MnPt4Cu3 (Pmmm)
functional: GGA-PBEsol
formation energy from the elements: -0.21 eV per atom